First-principles data

compound, system, theory, remark, result
W_Hf at the 180° domain wall on (100) in polar orthorhombic HfO2 (space group Pca2_1), "tetragonal mode preserved across the wall, polar layers in registry, charge state +2, defect at (0, 0, 0) in the nonpolar parent cell, one defect per 51 Å² of wall", LDA on r2SCAN+rVV10 geometries, "not checked against measurements; the fixed cell favours places midway through a step; uncorrected for its images' field, which can attract the wall", defect–domain-wall binding energy (positive = attractive) 0.075 eV
H⁺ bonded to N at the 180° (21-30) domain wall in wurtzite AlN, "stepped IDB* (a kink each 2½ cells), propagating through movement of those kinks, net defect charge +1, one defect in each 123 Å² of wall", PBEsol on r2SCAN+rVV10 geometries, "not checked against measurements; uncorrected for its images' field, which can attract the wall", defect–domain-wall binding energy (positive = attractive) 0.551 eV; magnitude of the defect energy difference between the two domains 0.000 eV
interstitial O at the 180° domain wall on (100) in polar orthorhombic (Pca21) HfO2, "tetragonal pattern reversed, polar layers in register, charge -2, defect at (0, 0, 0.5) in the non-polar parent cell, one defect per 51 Å² of wall", r2SCAN on r2SCAN+rVV10 geometries, "not checked against measurements; the interstitial leaves its cage as the wall passes; the defect changes its form as the wall passes; a layer can be half reversed, so the wall's places are only nominal; the extra O can hold its layer partly reversed; the wall slides freely from some places; uncorrected for its images' field, which can attract the wall", defect–domain-wall binding energy (positive = attractive) 0.378 eV
Mn_Al at the 180° (11-20) domain wall in wurtzite AlN, "armchair inversion domain boundary, charge state -1, one defect per 107 Å² of wall area", r2SCAN+rVV10, "not checked against measurements; uncorrected for its images' field, which can attract the wall", defect–domain-wall binding energy (positive = attractive) 0.020 eV; magnitude of the defect energy difference between the two domains 0.000 eV
N_O at the 180° domain wall on (010) in polar orthorhombic ZrO2 (space group Pca2_1), "tetragonal mode preserved across the wall, polar layers in registry, charge state -1, defect at (0.25, 0.25, 0.25) in the nonpolar parent cell, 4-fold coordinated O site, one defect per 54 Å² of wall", r2SCAN+rVV10, "not checked against measurements; uncorrected for its images' field, which can attract the wall", defect–domain-wall binding energy (positive = attractive) -0.002 eV; magnitude of the defect energy difference between the two domains 0.003 eV
Li in place of Al at the 180° domain wall on (10-10) in wurtzite AlN, "the zigzag inversion boundary IDB*, charge -2, one defect per 185 Å² of wall", r2SCAN on r2SCAN+rVV10 geometries, "not checked against measurements; uncorrected for its images' field, which can attract the wall", defect–domain-wall binding energy (positive = attractive) 0.259 eV; magnitude of the defect energy difference between the two domains 0.000 eV
Gd_Hf at the 180° domain wall on (110) in polar orthorhombic HfO2 (space group Pca2_1), "tetragonal pattern reversed, polar layers in register, charge -1, defect at (0, 0, 0) in the non-polar parent cell, one defect per 73 Å² of wall", PBEsol on r2SCAN+rVV10 geometries, "not checked against measurements; uncorrected for its images' field, which can attract the wall", defect–domain-wall binding energy (positive = attractive) 0.051 eV; magnitude of the defect energy difference between the two domains 0.002 eV
aluminum replacing zirconium paired with a vacancy of oxygen at the 180-degree domain wall on (010) in polar orthorhombic (Pca21) ZrO2, "with tetragonal displacements continuing across the wall and no slip of the polar layers, defect associate of charge +1 occupying (0, 0, 0) and (0.25, -0.25, -0.25) in reduced coordinates of the nonpolar parent, 3-fold coordinated oxygen site, 54 Å² of wall per associate", PBEsol on r2SCAN+rVV10 geometries, "not checked against measurements; the wall slides freely from some places; uncorrected for its images' field, which can attract the wall", defect–domain-wall binding energy (positive = attractive) 0.199 eV
Al_Hf at the 180° domain wall on (010) in polar orthorhombic Hf0.5Zr0.5O2 (space group Pca2_1), "tetragonal pattern retained, polar layers in registry, alternating cation planes along c, -2% biaxial strain perpendicular to the polar axis, charge state -1, defect at fractional (0, 0, 0) of the non-polar parent, 53 Å² of wall area per defect", LDA on r2SCAN+rVV10 geometries, "not checked against measurements; the wall doesn't stay at some places; uncorrected for its images' field, which can attract the wall", defect–domain-wall binding energy (positive = attractive) 0.250 eV
Al_Hf at the 180° domain wall on (010) in polar orthorhombic HfO2 (space group Pca2_1), "tetragonal pattern kept, polar layers in register, +1% biaxial strain transverse to the polar axis, charge -1, defect at (0, 0, 0) (non-polar parent cell), 1 defect per 53 Å² of wall", r2SCAN+rVV10, "not checked against measurements; uncorrected for its images' field, which can attract the wall", defect–domain-wall binding energy (positive = attractive) 0.483 eV; magnitude of the defect energy difference between the two domains 0.000 eV
La_Al at the 180° (10-10) domain wall in wurtzite AlN, "IDB* zigzag wall, q = 0, 185 Å² of wall per defect", PBEsol on r2SCAN+rVV10 geometries, not checked against measurements; a deeper place may be missing, defect–domain-wall binding energy (positive = attractive) 0.057 eV
Ce_Zr at the 180° domain wall on (010) in polar orthorhombic ZrO2 (space group Pca2_1), "locally Pbca wall with tetragonal-mode reversal but no polar-layer shift, one q = 0 defect per 54 Å² of wall, located at (0, 0, 0) in the non-polar parent cell", r2SCAN+rVV10, not checked against measurements, defect–domain-wall binding energy (positive = attractive) 0.017 eV; magnitude of the defect energy difference between the two domains 0.000 eV
La_Hf at the 180° domain wall on (010) in polar orthorhombic HfO2 (space group Pca2_1), "with the tetragonal pattern reversed and the polar layers in register, which is locally Pbca, at -2% biaxial strain across the polar axis, charge -1, defect at (0, 0, 0) of the non-polar parent's cell, one defect per 52 Å² of wall", r2SCAN+rVV10, "not checked against measurements; uncorrected for its images' field, which can attract the wall", defect–domain-wall binding energy (positive = attractive) 0.070 eV; magnitude of the defect energy difference between the two domains 0.000 eV